First-principles data

| formula | space group | functional | hole Frohlich coupling | mean longitudinal polar phonon [meV] |
|---|---|---|---|---|
| BaZnSn$_{2}$F$_{8}$ | P$\bar{1}$, No. 2 | r2SCAN+rVV10 and r2SCAN | 10.4 | 35 |